Formula & Space group & System & experiment & Functional & Result \\
\hline
UMoO₅ & Pcca & - & - & r2SCAN+U & highest magnetic moment on any atom 0.89 μB; magnetisation μ$_{0M}$ 0.00 T; energy change from FM to the most stable non-FM ordering -6 meV per magnetic atom \\
CeNiGa & P-62m & - & - & r²SCAN & density 8.29 g/cm3; ΔE vs. competing phases -47 meV atom⁻¹; cohesive energy 4.42 eV/atom; density of states at the Fermi energy 0.64 per eV per atom \\
Au$_2$SrSb$_2$ & P2$_1$/m, no. 11 & - & - & the Boltzmann equation for a metal (r2SCAN, scaled by Ziman's formula, with PBEsol's spin-orbit correction) & phonon-limited resistivity at 77 K from the Ziman formula (r2SCAN, including any spin-orbit correction) 14.76 micro-ohm cm \\
Al$_2$Se$_3$O$_{12}$ & R$\bar{3}$, no. 148 & - & - & r²SCAN & shear modulus μ 43 GPa; Young's modulus 103 GPa \\
Ca2Au6Si3 & R-3c & - & - & r²SCAN & mean atomic volume 18.8 Å³ per atom \\
Be$_2$Ta$_3$ & P4/mbm, no. 127 & - & - & r2SCAN+rVV10 & mean atomic volume 14.0 Å³ per atom \\
AlIn$_2$As$_3$ & I$\bar{4}$m2, no. 119 & - & - & r2SCAN+rVV10 & highest principal lattice thermal conductivity (LTC) at 300 K from an r2SCAN phonon BTE calculation 20.22 W/mK; increase in lattice thermal conductivity on isotopic purification at 300 K (dispersion-corrected r2SCAN) 0.14 % \\
AlZr$_2$C MAX phase & - & - & - & r²SCAN & r2SCAN resistivity of a square wire of width 8 nm at 300 K, including any spin-orbit correction 28.3 micro-ohm cm; Drude relaxation time at 300 K (r2SCAN, with any spin-orbit correction) 13.7 fs; phonon-limited resistivity at 77 K from the Ziman formula (r2SCAN, including any spin-orbit correction) 3.43 micro-ohm cm; r2SCAN plasma energy including any spin-orbit correction 3.90 eV; temperature coefficient of the phonon-limited resistivity at 300 K (r2SCAN, with any spin-orbit correction) 0.382 % per K; r2SCAN electrical resistivity anisotropy ratio (max/min, including any SOC correction) 4.60 \\
TaMgLaSrO$_6$ & P2$_1$, no. 4 & - & - & r²SCAN & E$_{form}$ -3.41 eV/atom \\
PdNiTe & P4/nmm, no. 129 & - & - & r2SCAN+rVV10 & E$_{form}$ -0.17 eV/atom \\
NaCl-type SnSe & - & - & SnSe (Pnma): cohesive energy = 619 kJ/mol (heats of formation); SnSe (orthorhombic, Pnma): density = 6.18 g/cm³ & r2SCAN+rVV10 & density 6.13 g/cm3; ΔE vs. competing phases 40 meV atom⁻¹; cohesive energy 3.52 eV/atom; density of states at the Fermi energy 0.01 per eV per atom \\
Zn$_4$MgO$_5$ & Cmc2$_1$, no. 36 & temperature: 300 & - & Boltzmann equation in the hybrid HSE06 & Tr(κ$_{ph}$)/3 at 300 K at the HSE06 level 27.7 W/mK; κ$_L$ along the lowest-κ direction at 300 K (HSE06, BTE) 23.73 W/mK; κ$_L$ anisotropy (max/min) at 300 K from the HSE06 phonon BTE 1.36; HSE06-BTE average phonon linewidth normalized by frequency at 300 K 0.89 %; κ$_C$/(κ$_P$ + κ$_C$) at 300 K (phonon BTE, HSE06) 1.39 % \\